DFT results

According to ωB97M-V//ωB97X-D3(BJ), the gas-phase reaction Ru(chd)(CO)2 + Si(NH2)(OSiH3)3 → RuH(NHSi(OSiH3)3)(chd)(CO)2 (second reactant: a molecular model of an amino group on oxide; surface modeled: silicon oxynitride; chd: 1,3-cyclohexadiene) has an Eckart tunneling coefficient of the highest-lying transition state at 100 °C of 2.4, an Eckart tunneling coefficient of the highest-lying transition state at 200 °C of 1.7, an Eckart tunneling coefficient of the highest-lying transition state at 300 °C of 1.4 and an Eckart tunneling coefficient of the highest-lying transition state at 400 °C of 1.3.

At the HSE06 level, As-site Y (Y_As) in monoclinic diarsenic triselenide (4e Wyckoff site, 3 Se neighbours, mean distance 2.42 Å) (remark: this charge state isn't settled) shows a distance between Y and its nearest neighbor Se in the +2 charge state of 2.78 Å, an off-centre displacement of the Y atom at charge +2 of 1.24 Å, a distance between Y and its nearest neighbor Se in the 0 charge state of 2.78 Å, an off-centre displacement of the Y atom at charge 0 of 0.72 Å, a distance between Y and its nearest neighbor Se in the -2 charge state of 2.79 Å and an off-centre displacement of the Y atom at charge -2 of 0.72 Å.

At the r2SCAN+SOC + Boltzmann transport with a constant mean free path level, Pt2Sn3 intermetallic (space group P63/mmc) (r2SCAN-optimized geometry) (remark: the same calculation in r2SCAN missed its lab check; so anisotropic that a polycrystal's value can lie far from the mean) shows an initial slope dρ_H/dB of the ordinary Hall resistivity for B ∥ a at 295 K (negative if electron-like) of 1.17 ×10⁻¹⁰ m³/C, an ordinary part of the weak-field Hall coefficient at 295 K for H//c (RH < 0 if electron-like) of 0.565 ×10⁻¹⁰ m³/C and a direction-averaged initial slope dρ_H/dB of the ordinary Hall resistivity at 295 K (negative if electron-like) of 0.970 ×10⁻¹⁰ m³/C.

According to PBEsol, rock salt AlN with Mg on 16.7% of the cation sites and Si on 16.7% of the cation sites (stress-free, one quasi-random Al32Mg8Si8N48 cell) (remark: the same calculation in r2SCAN+rVV10 missed its lab check) has an E − Ewz of 223.3 meV per formula unit.